When a free-standing (110) film of 6 cation layers cut from tetragonal (P42/nmc) ZrO2 (indexed on a 3.6 × 3.6 × 5.2 Å cell, bare) is calculated with one-shot HSE06 on r2SCAN+rVV10 orbitals and geometries (remark: not checked against measurements; it may have no barrier to the lower form; only metastable; the k-mesh can miss a band edge), the E_vac − E_CBM(bulk) averaged over both faces is 3.02 eV.
We ran HSE06 on r2SCAN+rVV10 geometries on an isolated slab with 6 metal-atom layers built from bulk P21/c HfO₂ in the (001) orientation (2 O adsorbed as peroxide per 26 Å² cell on each surface) (remark: not checked against measurements; the k-mesh can miss a band edge) and found that its E_vac − E_CBM(bulk) averaged over both faces is 4.06 eV.
We ran one-shot HSE06 on r2SCAN+rVV10 orbitals and geometries on an isolated slab with 6 metal-atom layers built from bulk P21/c Hf₀.₅Zr₀.₅O₂ in the (010) orientation (Hf/Zr alternating plane by plane, after adsorption of 1 HF per side per 27 Å² cell) (remark: not checked against measurements; sensitive to the arrangement of H; the k-mesh can miss a band edge) and found that its E_vac − E_CBM(bulk) averaged over both faces is 3.13 eV.